Computed values

1. ZrO₂:La,H (P21/c monoclinic) with 3.12% cation-site La and 1.56% anion-site H, stress-free, one quasi-random Zr31LaO63H cell: r2SCAN+rVV10 lattice parameter β of the monoclinic cell 98.8 °, crystal volume per cation-sublattice site 35.30 Å^3
2. ZrO₂:Al,Cl (P21/c monoclinic) with 3.12% cation-site Al and 1.56% anion-site Cl, stress-free, one quasi-random Zr31AlO63Cl cell: r2SCAN+rVV10 lattice parameter β of the monoclinic cell 99.1 °, crystal volume per cation-sublattice site 35.26 Å^3
3. monoclinic (P21/c) HfO2 with La on 3.12% of the cation sites, Y on 3.12% of the cation sites and compensating vacancies on 1.56% of the O sites, stress-free, one quasi-random Hf30LaYO63 cell: r2SCAN+rVV10 lattice parameter β of the monoclinic cell 99.0 °, crystal volume per cation-sublattice site 34.70 Å^3
4. (Sr, Nb) co-doped monoclinic HfO₂ (P21/c) with 3.12% Sr and 6.25% Nb on the cation sites, stress-free, one quasi-random Hf29Nb2SrO64 cell: r2SCAN+rVV10 lattice parameter β of the monoclinic cell 99.1 °, crystal volume per cation-sublattice site 34.37 Å^3
5. monoclinic (P21/c) ZrO2 with La on 3.12% of the cation sites, Sc on 3.12% of the cation sites and compensating vacancies on 1.56% of the O sites, stress-free, one quasi-random Zr30LaScO63 cell: r2SCAN+rVV10 lattice parameter β of the monoclinic cell 98.9 °, crystal volume per cation-sublattice site 35.26 Å^3